Simulation summary

- FrGaP [Immm], Ga(P)^0 center, supercell size: 30 atoms: r²SCAN+SOC density of states N(E) averaged over approximately EF ± 0.4 eV 0.224 states/eV per atom
- MoSi2-type AlAu2, Hg(Al) center, on 1 of 9 sublattice sites: DFT-HSE06 substitution energy E_sub 1.6 eV
- Pt2Rh [I41/amd]: OFR2 average volume per atom 15 Å³ per atom
- GaPd2SrZn [I-4m2], O(i)^0 center, supercell size: 25 atoms: DFT-r2SCAN maximum host-atom displacement 0.141 Å
- GaAl2P2Sb [I-4m2], Zn substituting for Al, 1 in 10: DFT-r2SCAN lattice parameter a 3.987 Å, lattice parameter c 17.40 Å, mean dopant-site bond length (CN = 4) 2.497 Å, per-atom volume change ΔV/V0 -0.527 %
- Cu3Zn [Pm-3m], (111) surface, 6.3 Å film: DFT-PBEsol work function φ 4.7 eV
- (0 0 1)-oriented Cu6PdPt5 surface [P2/m], 13.0 Å thick: DFT-HSE06 density of states N(E) averaged over approximately EF ± 0.2 eV 0.392 states/eV per atom
- SrPt2B [P3212]: DFT-HSE06 density of states N(E) averaged over approximately EF ± 0.4 eV 0.309 states/eV per atom